Computed values

Compound, Symmetry, Theory, Density of states at the Fermi level [per eV per atom]
Sc6MgFe2, #71, r2SCAN meta-GGA, 1.07
YIr2Al10, Cmcm, r2SCAN meta-GGA, 0.30
Nb2FeSi2, #12, r2SCAN meta-GGA, 0.50
YMnSe3, #62, r2SCAN meta-GGA, 0.26
AgAu4Ga2, #12, r2SCAN meta-GGA, 0.25
TbCoGe, #62, r2SCAN meta-GGA, 0.81
Sr2MgIn4Al3, #115, r2SCAN meta-GGA, 0.22
FePd2Zn, #123, r2SCAN meta-GGA, 0.45
Co2NiPt9, #123, r2SCAN meta-GGA, 1.03
Ca4YSe5, #87, r²SCAN+rVV10, 0.25
Co3Cu, #166, r2SCAN meta-GGA, 0.70
Ca4NiAu, #15, r2SCAN meta-GGA, 0.56